First-principles data

Q: What does r2SCAN+rVV10 with HSE06 band edges give for ErAuSn(100) [F-43m] covered by HfC(100) [Fm-3m] (remark: this method failed a lab check: a barrier's change between two metals on one substrate; 4f levels left out)?
A: The ΦBn is 0.223 eV and the ΦBp is -0.196 eV.

Q: What does r2SCAN+rVV10 with HSE06 band edges give for Sb(0001) on Ca-ended CaTiO3(010) (orthorhombic perovskite structure)?
A: The ΦBn is 2.37 eV.

Q: What does r2SCAN+rVV10 with HSE06 band edges give for the Fe(110)/CaMoO4(001) interface?
A: The ΦBn is 0.622 eV.

Task: estimate the r2SCAN+rVV10 with HSE06 band edges result for InGaN2(100) [Pmc21] [wurtzite (11-20)] covered by ZrSiS(001) [P4/nmm] (remark: this method failed a lab check: a barrier's change between two metals on one substrate).
Answer: ΦBn 1.01 eV and ΦBp 0.582 eV

Task: estimate the r2SCAN+rVV10 with HSE06 band edges result for P63/mmc Mg(0001) on Pn-3m SiC2N4(100), fit 3 (remark: this method failed a lab check: a barrier's change between two metals on one substrate).
Answer: ΦBn 2.51 eV and ΦBp 3.06 eV

Task: estimate the r2SCAN+rVV10 with HSE06 band edges result for YAlO3(100) [Pnma] covered by NiAs(10-10) [P63/mmc] (remark: this method failed a lab check: a barrier's change between two metals on one substrate).
Answer: ΦBn 5.01 eV and ΦBp 2.35 eV

Task: estimate the r2SCAN+rVV10 with HSE06 band edges result for Bi2Ti4O11(100) [C2/c] covered by Hf5Te4(110) [I4/m] (remark: this method failed a lab check: a barrier's change between two metals on one substrate).
Answer: ΦBn 0.454 eV and ΦBp 3.10 eV

Q: What does r2SCAN+rVV10 with HSE06 band edges give for ML α-In2Se3 (tetrahedral In down) contacted by Ir(100) (remark: the sheet didn't stay whole; this method failed a lab check: a barrier's change between two contacts, against spectra)?
A: The ΦBn is 0.110 eV and the ΦBp is 1.43 eV.

Task: estimate the r2SCAN+rVV10 with HSE06 band edges result for SrZrO3(010) [Pnma] covered by Ag(100) [Fm-3m] (remark: this method failed a lab check: a barrier's change between two metals on one substrate).
Answer: ΦBn 1.82 eV and ΦBp 3.48 eV

Task: estimate the r2SCAN+rVV10 with HSE06 band edges result for CaPtO3(011) [Cmcm] covered by Mg(10-11) [P63/mmc] (remark: this method failed a lab check: a barrier's change between two metals on one substrate).
Answer: ΦBn 0.780 eV and ΦBp 2.33 eV

Q: What does r2SCAN+rVV10 with HSE06 band edges give for Fm-3m Al(110) on Cmcm Sr3Sn2O7(100), fit 2 (remark: this method failed a lab check: a barrier's change between two metals on one substrate)?
A: The ΦBn is -0.209 eV and the ΦBp is 4.34 eV.

Task: estimate the r2SCAN+rVV10 with HSE06 band edges result for Pm-3m SmRh(110) on P3121 GeO2(10-11) (remark: this method failed a lab check: a barrier's change between two metals on one substrate; 4f levels left out).
Answer: ΦBn 0.317 eV and ΦBp 5.12 eV

Q: What does r2SCAN+rVV10 with HSE06 band edges give for NiO(100) [Fm-3m] covered by PtSn(10-11) [P63/mmc] (remark: this method failed a lab check: a barrier's change between two metals on one substrate)?
A: The ΦBn is 2.76 eV and the ΦBp is 1.87 eV.

Q: What does r2SCAN+rVV10 with HSE06 band edges give for BaSnO3(100) [Pm-3m] covered by Ti5Si4(001) [P41212] (remark: this method failed a lab check: a barrier's change between two metals on one substrate)?
A: The ΦBn is -0.647 eV and the ΦBp is 3.23 eV.

Q: What does r2SCAN+rVV10 with HSE06 band edges give for Ca4P2O(001) [I4/mmm] covered by Al(100) [Fm-3m] (remark: this method failed a lab check: a barrier's change between two metals on one substrate)?
A: The ΦBn is 0.444 eV and the ΦBp is 1.59 eV.

Task: estimate the r2SCAN with HSE06 band edges result for Mg on GaSb(110) (remark: this method failed a lab check: a barrier's change between two contacts on one III–V crystal; this method failed a lab check: a barrier's change between two nitrides or other such compounds on Si or Ge).
Answer: ΦBn 0.335 eV and ΦBp 0.202 eV
In experiments on Mg on GaSb, the Schottky barrier for electrons is 0.3 eV (300 K, n-type, highest reported value).

Task: estimate the r2SCAN+rVV10 with HSE06 band edges result for ML GeS contacted by Tl(0001) (remark: this method failed a lab check: a barrier's change between two contacts, against spectra).
Answer: ΦBn 0.685 eV and ΦBp 1.71 eV

Q: What does r2SCAN+rVV10 with HSE06 band edges give for ZnS(110) [F-43m] covered by Yb(110) [Fm-3m] (remark: this method failed a lab check: a barrier's change between two metals on one substrate)?
A: The ΦBn is 0.956 eV and the ΦBp is 2.45 eV.

Task: estimate the r2SCAN+rVV10 with HSE06 band edges result for C(100) [Fd-3m] covered by ZrIr3(100) [Pm-3m], fit 2 (remark: this method failed a lab check: a barrier's change between two metals on one substrate).
Answer: ΦBn 4.16 eV and ΦBp 1.14 eV

Task: estimate the r2SCAN+rVV10 with HSE06 band edges result for CdP2(100) [Pna21] covered by PtSi(011) [Pnma] (remark: this method failed a lab check: a barrier's change between two metals on one substrate).
Answer: ΦBn 1.05 eV and ΦBp 1.07 eV

Task: estimate the r2SCAN+rVV10 with HSE06 band edges result for TiO2(101) [I41/amd] covered by Ta(110) [Im-3m] (remark: this method failed a lab check: a barrier's change between two metals on one substrate).
Answer: ΦBn 0.144 eV and ΦBp 3.45 eV

Task: estimate the r2SCAN+rVV10 with HSE06 band edges result for GaAs(110) [F-43m] covered by NiSb(0001) [P63/mmc], fit 4 (remark: this method failed a lab check: a barrier's change between two metals on one substrate).
Answer: ΦBn 0.840 eV and ΦBp 0.466 eV

Task: estimate the r2SCAN with HSE06 band edges result for InGaP2(110) contacted by Fe (remark: this method failed a lab check: a barrier's change between two contacts on one III–V crystal; this method failed a lab check: a barrier's change between two nitrides or other such compounds on Si or Ge).
Answer: ΦBn 0.921 eV and ΦBp 0.813 eV

Task: estimate the r2SCAN+rVV10 with HSE06 band edges result for Ba3GeO(010) [Pnma] covered by Au(111) [Fm-3m] (remark: this method failed a lab check: a barrier's change between two metals on one substrate).
Answer: ΦBn 0.642 eV and ΦBp -0.0616 eV

Task: estimate the r2SCAN+rVV10 with HSE06 band edges result for Ba3Nb2O8(0001) [R-3m] covered by Cu(111) [Fm-3m] (remark: this method failed a lab check: a barrier's change between two metals on one substrate).
Answer: ΦBn 3.37 eV and ΦBp 2.82 eV

Task: estimate the r2SCAN+rVV10 with HSE06 band edges result for Ba3In2O6(001) [I4/mmm] covered by NbN(100) [Fm-3m] (remark: this method failed a lab check: a barrier's change between two metals on one substrate).
Answer: ΦBn -0.566 eV and ΦBp 2.68 eV

Task: estimate the r2SCAN+rVV10 with HSE06 band edges result for ML WSSe (S side down) contacted by Al(110) (remark: this method failed a lab check: a barrier's change between two contacts, against spectra).
Answer: ΦBn 0.277 eV and ΦBp 1.65 eV

Task: estimate the r2SCAN+rVV10 with HSE06 band edges result for the Ru(0001)/polar orthorhombic hafnia-structured ZrO2(110) interface.
Answer: ΦBn 2.30 eV

Q: What does r2SCAN+rVV10 with HSE06 band edges give for ZrO2(001) [P42/nmc] covered by Nb(100) [Im-3m] (remark: this method failed a lab check: a barrier's change between two metals on one substrate)?
A: The ΦBn is 1.25 eV and the ΦBp is 4.44 eV.

Q: What does r2SCAN+rVV10 with HSE06 band edges give for CuI(110) [F-43m] covered by Cr3C2(001) [Pnma] (remark: this method failed a lab check: a barrier's change between two metals on one substrate)?
A: The ΦBn is 0.974 eV and the ΦBp is 1.58 eV.

Q: What does r2SCAN+rVV10 with HSE06 band edges give for Cmcm CaAg(111) on Pmn21 Te2SO7(110) (remark: this method failed a lab check: a barrier's change between two metals on one substrate)?
A: The ΦBn is 2.20 eV and the ΦBp is 2.63 eV.

Q: What does r2SCAN+rVV10 with HSE06 band edges give for AlAs(110) [F-43m] covered by TiSi(001) [Pnma] (remark: this method failed a lab check: a barrier's change between two metals on one substrate)?
A: The ΦBn is 0.806 eV and the ΦBp is 1.17 eV.